First-principles data

Compound & Symmetry & System & Functional & Remark & Defect formation energy [eV] \\
\hline
Al$_{3}$Co & Cmcm, No. 63 & neutral Al$_\text{Co}$, Al-rich case, periodic cell with 24 atoms & HSE06 & doubtful: it includes the strain energy of another functional's geometry & 1.0 \\
Y5InGa2 & I4/mcm & neutral Y vacancy (4-fold site), 32-atom cell, from the pure elements & GGA-PBEsol & doubtful: it relaxed to a cell whose proportions differ from the given one's by over 8% & 1.8 \\
Sn$_{2}$Si$_{4}$C$_{3}$Ge$_{3}$ & P1, No. 1 & neutral V$_\text{C}$ (next to 3 Si and 1 Sn), pure-element reservoirs, 24-atom supercell & r²SCAN & - & 0.4 \\
Li$_{14}$P$_{2}$N$_{6}$O$_{3}$ & P$\bar{3}$, No. 147 & neutral O$_\text{i}$, pure-element reservoirs, 25-atom supercell & MACE-MPA-0 (machine-learned potential) & - & -0.4 \\
In$_{4}$Pd$_{3}$Ir & P4/mmm, No. 123 & neutral Pd$_\text{In}$ (next to 6 In, 4 Ir and 4 Pd), pure-element reservoirs, 32-atom supercell & PET-OMAD-S (machine-learned potential) & - & 0.4 \\
InTi$_{2}$ScC & P4/mmm, No. 123 & neutral V$_\text{C}$, pure-element reservoirs, 30-atom supercell & GGA-PBEsol & - & 2.8 \\
Hf$_{5}$Se$_{4}$ & I4/m, No. 87 & neutral V$_\text{Hf}$ (12-fold site), Hf-rich case, periodic cell with 27 atoms & PET-OMAD-S (machine-learned potential) & - & 1.7 \\
Ge$_{7}$Si$_{5}$ & Pm, No. 6 & neutral V$_\text{Si}$ (site 4 of 5), Ge-rich case, periodic cell with 24 atoms & MS0 & doubtful: it includes the strain energy of another functional's geometry & 2.9 \\
FeZr$_{2}$Si$_{2}$ & C2/m, No. 12 & neutral C$_\text{i}$, pure-element reservoirs, 30-atom supercell & SevenNet-l3i5 (machine-learned potential) & - & 0.9 \\
V$_{2}$CGe & R3m, No. 160 & neutral v$_\text{V}$ (site 1 of 2), pure-element reservoirs, 28-atom supercell & TM & doubtful: it includes the strain energy of another functional's geometry & 3.1 \\
TiLu$_{2}$MgO$_{6}$ & P2$_{1}$/c, No. 14 & neutral Li$_\text{i}$, pure-element reservoirs, 40-atom supercell & r²SCAN+D3(BJ)-ATM & - & 1.2 \\
ScSr$_{2}$SbO$_{6}$ & C2/m, No. 12 & neutral V$_\text{O}$ (5-fold site), pure-element reservoirs, 30-atom supercell & SCAN+rVV10 & doubtful: it includes the strain energy of another functional's geometry & 4.8 \\
Bi5Sb7 & Cm & neutral Sb-on-Bi antisite (site 1 of 3), 36-atom cell, Bi-rich & LDA & - & 0.0 \\
AlGa$_{3}$In$_{4}$Se$_{8}$ & P$\bar{4}$2m, No. 111 & neutral V$_\text{In}$, pure-element reservoirs, 32-atom supercell & PET-MAD-S 1.6 (machine-learned potential) & doubtful: the cells may differ in a second way, such as a distortion that only some of them made, so their differences needn't come from the stated change & 0.6 \\
Pt$_{5}$Ti$_{5}$Ge$_{3}$Si$_{2}$ & Imm2, No. 44 & neutral Pt$_\text{Si}$, pure-element reservoirs, 30-atom supercell & vdW-DF2 & doubtful: it includes the strain energy of another functional's geometry & 2.1 \\
InCu$_{3}$Au$_{4}$ & C2/m, No. 12 & neutral V$_\text{Cu}$ (next to 8 Au and 4 Cu), pure-element reservoirs, 32-atom supercell & AM05 & doubtful: it includes the strain energy of another functional's geometry & 0.9 \\
Fe$_{7}$Hf$_{2}$ & C2/m, No. 12 & neutral V$_\text{Hf}$, Hf-rich case, periodic cell with 36 atoms & optPBE-vdW & doubtful: it includes the strain energy of another functional's geometry & 4.2 \\
CoRuVSi$_{3}$ & R3m, No. 160 & neutral H$_\text{i}$, pure-element reservoirs, 24-atom supercell & OFR2 & doubtful: it includes the strain energy of another functional's geometry & 0.3 \\
IrCs$_{2}$F$_{6}$ & Fm$\bar{3}$m, No. 225 & neutral V$_\text{Ir}$, pure-element reservoirs, 36-atom supercell & LDA & doubtful: it includes the strain energy of another functional's geometry & 8.5 \\
CdMg$_{3}$S$_{2}$Se$_{2}$ & Cmm2, No. 35 & neutral Se$_\text{S}$, pure-element reservoirs, 32-atom supercell & HSE06 & - & 0.2 \\
HfScN$_{2}$ & R$\bar{3}$m, No. 166 & neutral Hf$_\text{Sc}$, pure-element reservoirs, 28-atom supercell & HSE06 & doubtful: it includes the strain energy of another functional's geometry & 0.8 \\
Zn$_{3}$Cu$_{2}$Ca & P6/mmm, No. 191 & neutral V$_\text{Zn}$, pure-element reservoirs, 36-atom supercell & r²SCAN & - & 1.3 \\
PtLaSbO$_{6}$ & P312, No. 149 & neutral Sb$_\text{i}$, pure-element reservoirs, 54-atom supercell & MACE-MPA-0 (machine-learned potential) & - & 1.8 \\
Al$_{6}$N$_{2}$P$_{3}$As & Cm, No. 8 & neutral Li$_\text{i}$, pure-element reservoirs, 36-atom supercell & HSE06 & doubtful: it includes the strain energy of another functional's geometry & 0.6 \\
Ru$_{4}$VNb$_{3}$ & P4/mmm, No. 123 & neutral v$_\text{V}$, pure-element reservoirs, 32-atom supercell & TM & doubtful: it includes the strain energy of another functional's geometry & 2.6 \\
GaCoIrV & F$\bar{4}$3m, No. 216 & neutral v$_\text{Ga}$, pure-element reservoirs, 32-atom supercell & MACE-MPA-0 (machine-learned potential) & - & 1.7 \\
Cd$_{8}$S$_{7}$Se & P3m1, No. 156 & neutral V$_\text{S}$ (site 5 of 7), pure-element reservoirs, 48-atom supercell & MACE-MPA-0 (machine-learned potential) & - & 2.7 \\
Au2Cu2Sn3Bi & P3m1 & neutral Cu-on-Au antisite (next to 3 Bi, 2 Cu and 3 Sn), 32-atom cell, from the pure elements & SevenNet-0 (machine-learned potential) & - & 0.4 \\
TaPt2S2Se4 & Cm & neutral S vacancy (next to 2 Pt and 1 Ta), 27-atom cell, from the pure elements & optB88-vdW & doubtful: it includes the strain energy of another functional's geometry & 2.3 \\
Cu9ZnGa2 & P4/mmm & neutral H interstitial, 48-atom cell, from the pure elements & SevenNet-l3i5 (machine-learned potential) & - & 0.3 \\
CrTi3C2N2 & P4mm & neutral C vacancy (next to 1 Cr and 5 Ti), 32-atom cell, from the pure elements & GGA-PBEsol & - & 0.9 \\
Al$_{5}$P$_{4}$As & Cm, No. 8 & neutral As$_\text{P}$ (site 1 of 4), pure-element reservoirs, 50-atom supercell & HSE06 & - & 0.2 \\